- hexagonal LuPdAl (space group P6̄2m), (101̄0)-oriented surface, 18.6 Å film: HSE06 calculated band gap 0.00 eV
- MoSi2-type Ti₂Pd (space group I4/mmm): r2SCAN+SOC (remark: doubtful: it includes the strain energy of another functional's geometry) energy of formation -0.47 eV/atom
- orthorhombic YPt₄Ge (space group Pmma), (001)-oriented surface, 6.8 Å film: r2SCAN+SOC work function 3.57 eV
- monoclinic Ag₄Al₃ (space group C2/m), (110)-oriented surface, 8.3 Å film: optB86b-vdW (remark: doubtful: it includes the strain energy of another functional's geometry) surface energy 1.15 J/m2
- trigonal HfCuSn (space group P31m): r2SCAN density of states within about 0.4 eV of the Fermi level 0.408 states/eV per atom
- MgHfAs2 (space group R3m), (11-20) surface, 7.6 Å film: PET-OMAD-S (machine-learned potential) surface energy 0.97 J/m2
- Hf2CrN3 (space group Immm), (001) surface, 9.2 Å film: PBEsol+DMFT calculated band gap 0.00 eV
- Rb2CaBr4 (space group C2/m): HLE17 (remark: doubtful) hole mass (harmonic mean over directions) 3.134 m_e
- monoclinic TaW₂Mo₄ (space group Cm), (010)-oriented surface, 4.7 Å film: r2SCAN surface energy 3.76 J/m2
- monoclinic KSnFBr₂ (space group P2₁/m), freestanding sheet, 2 layers: r2SCAN+D3(BJ) mean electron mass 0.54 m_e
- tetragonal Nb₅W₄Mo (space group P4/mmm), (110)-oriented surface, 4.5 Å film: vdW-DF2 (remark: doubtful: it includes the strain energy of another functional's geometry) surface energy 2.28 J/m2
- monoclinic Ti₂WCu₄Al (space group P2₁/m), (010)-oriented surface, 8.3 Å film: HSE06 (remark: doubtful: it includes the strain energy of another functional's geometry) surface energy 1.99 J/m2